Computed values

Compound & Space group & Functional & Result & experiment \\
\hline
LiMnPO$_{4}$ & Cc & r2SCAN+U & ρ$_{calc}$ 2.96 g/cm³; formation energy ΔE$_{cp}$ relative to the most competing phases 34 meV per atom & LiMnPO4 (Pnma): density = 3.4 g/cm³ (theoretical (crystallographic) density) \\
Fe$_{5}$Co$_{6}$Al & Immm & r2SCAN & heat of formation -0.3 eV/atom & - \\